Computed values

* Ru2RhNi2Ga5 in R-3m: OFR2 calculated E_g 0.00 eV
* Fe2Co7Pt3 in Cm, (001)-plane biaxial strain: -3%, cell clamped out of plane: HSE06 calculated E_g 0.00 eV
* ScP in P6_3/mmc: OFR2 density of electronic states g(E) within roughly 0.2 eV on either side of the Fermi level 0.142 states/eV per atom
* A15 V3Ir, +4.5% shear, axes [110] and [001]: r2SCAN energy relative to the unstrained structure 9.658 meV per atom, σ_shear 5.042 GPa